Simulation summary

Q: What does rev-vdW-DF2 give for the band of the O-H stretch of hydrogen-bonded OH bonded to Si (the lower in wavenumber of 2 such; one mode per cell) at the reacting site before the step O-H* + O-Hf(OH)3* → (O)2Hf(OH)2* + H2O (earlier: HfCl4 binds at O-H and loses Cl as HCl, then H2O replaces the grafted group's Cl with OH, releasing HCl (three times)) on amorphous SiO2 with 4.1 OH per nm² (1.5 nm² cell) (remark: such values missed their lab check in r2SCAN+rVV10; one small patch, and a learned potential made the glass)?
A: The harmonic wavenumber is 2994 cm-1.